DFT results

harmonic transition-state theory on r2SCAN+rVV10//rev-vdW-DF2 predicts that cyclo[CH2CHCHCHCHCH](ad) → C6H6(ad) + H(ad) on ruthenium (0001) (remark: the same calculation in rev-vdW-DF2 missed its lab check on barriers) has a log10 of the forward rate constant in s⁻¹ (200 °C) of 9.0, a log10 of the forward rate constant in s⁻¹ (300 °C) of 9.8, a log10 of the forward rate constant in s⁻¹ (400 °C) of 10.3 and a log10 of the backward rate constant in s⁻¹ (300 °C, per site at unit coverages) of 2.0. harmonic transition-state theory on RPBE//rev-vdW-DF2 gives CH3C(CH2)CH3* + O* → CH3C(CH2)CH2* + OH* on Mo(111) a log10 of the forward rate constant in s⁻¹ (200 °C, per site at unit coverages) of 7.1, a log10 of the forward rate constant in s⁻¹ (300 °C, per site at unit coverages) of 8.1, a log10 of the forward rate constant in s⁻¹ (400 °C, per site at unit coverages) of 8.7 and a log10 of the backward rate constant in s⁻¹ (300 °C, per site at unit coverages) of 7.6. harmonic transition-state theory on optB88-vdW//rev-vdW-DF2 predicts that RhCl3* + Al* → RhCl2* + AlCl* on Rh(111) (remark: the same calculation in rev-vdW-DF2 missed its lab check on barriers; no saddle, as the path falls straight to the products) has a log10 of the forward rate constant in s⁻¹ (200 °C, per site at unit coverages) of 12.3, a log10 of the forward rate constant in s⁻¹ (300 °C, per site at unit coverages) of 12.2 and a log10 of the forward rate constant in s⁻¹ (400 °C, per site at unit coverages) of 12.2.